Calculated properties

DFT (r2SCAN) predicts that the (10-11) surface of RuCo (space group P63/mmc) has a surface energy of 2.5 J/m².
r2SCAN+rVV10 gives HfPdBi2Se6 (space group P-3m1) a V/N of 26 Å³ per atom.
DFT (r2SCAN) gives BaMnSe2 (space group Pnma) a magnetic moment of 0.0 μB per atom.
r2SCAN+rVV10 gives Zn2BeSe3 (space group Cc) a heat of formation of -0.9 eV atom⁻¹.
DFT (r2SCAN) gives ZnVZr (space group P4mm) a V/N of 17 Å³ per atom.
DFT (r2SCAN) predicts that the (0001) surface of Bi2BaO6 (space group P-31m) has a surface energy of 0.7 J/m².
DFT (r2SCAN) gives the (1 0 1) surface of GaCuMn2 (space group P4/mmm) a work function of 4.2 eV.
hybrid DFT (HSE06) predicts that BeAs2O6 (space group P-31m) has a calculated direct gap E_g^dir of 4.96 eV, a calculated density of 5.38 g cm⁻³ and an energy above the lowest-energy combination of other phases of 205 meV atom⁻¹.
DFT (r2SCAN) gives AlCr2TiN4 (space group P4/mmm) a calculated density of 5.48 g cm⁻³, an energy above the lowest-energy combination of other phases of 86 meV atom⁻¹, a cohesive energy of 5.54 eV atom⁻¹ and a N(E_F) of 0.19 per eV per atom.
DFT (r2SCAN) gives the (1 1 0) surface of Fe3WC (space group P4/mmm) a work function of 4.8 eV.
DFT-PBEsol gives the (1 0 0) surface of VNbSrNaO6 (space group Fdd2) a surface energy of 1.0 J/m².
DFT (r2SCAN) gives MnAcN2 (space group Cmce) an incompressibility of 123 GPa.